Nb$_3$K$_2$CsO$_9$ in P3m1
functional: LAK
remark: doubtful: it includes the strain energy of another functional's geometry
formation energy per atom: -2.80 eV per atom

langasite-type Ca$_3$Al$_3$Si$_2$NbO$_{14}$
functional: DFT-PBEsol
formation energy per atom: -3.06 eV per atom

MoNbTa$_2$P$_4$ in Pmm2
functional: SCAN
remark: doubtful: it includes the strain energy of another functional's geometry
formation energy per atom: -0.91 eV per atom

LaLiTe$_2$ in R-3m
functional: DFT-r2SCAN
formation energy per atom: -1.61 eV per atom

SnTi$_2$Ca$_2$O$_8$ in C2/m
functional: MACE-MPA-0 (machine-learned potential)
formation energy per atom: -2.95 eV per atom

AlPtTi in P6$_3$/mmc
functional: DFT-PBEsol
formation energy per atom: -0.93 eV per atom

AlGaLu$_3$N$_5$ in I4mm
functional: DFT-PBEsol
formation energy per atom: -1.25 eV per atom

NiRh3Al8 in Pm-3m
functional: PET-OMat-S (machine-learned potential)
formation energy per atom: -0.61 eV per atom

ZnAu$_2$SiS$_2$Se$_2$ in C2
functional: r2SCAN+SOC
formation energy per atom: -0.35 eV per atom

TaCa$_2$CsO$_5$ in Immm
functional: DFT-HSE06
formation energy per atom: -2.81 eV per atom

MnCd$_2$O$_3$ in P6$_3$mc
functional: DFT-PBEsol
remark: not the ground state
formation energy per atom: -1.07 eV per atom

Ni$_6$VTa in Cmmm
functional: DFT (LDA)
formation energy per atom: -0.34 eV per atom